| crystal | symmetry | case | functional | remark | result |
|---|---|---|---|---|---|
| Zr4AuGa | P4/mcc, tetragonal | - | PET-OMat-S (machine-learned potential) | - | Voigt–Reuss–Hill shear modulus 20.39 GPa; Young's modulus E in the Hill approximation 57.38 GPa; elastic constant C11 132.8 GPa; elastic constant C12 88.02 GPa; elastic constant C13 88.49 GPa; elastic constant C33 133.3 GPa |
| ScInO | R-3m, rhombohedral | (10-11) surface, 11.8 Å film | GAM | doubtful | electronic density of states near the Fermi level (within about 0.2 eV) 0.298 states/eV per atom |